{"formula": "coincidence interface of Ru(0001) with N-terminated wurtzite AlN(000-1)", "case": "4:3 supercell match, relative rotation 30°, with the strain (0.5% and 0.5%) applied to AlN", "xc": "r2SCAN meta-GGA", "remark": "not checked against measurements; an idealized interface; its electronic or magnetic state is unsure", "cleavage energy within the Ru, with the interfacial Ru layer remaining attached [J/m²]": 5.36}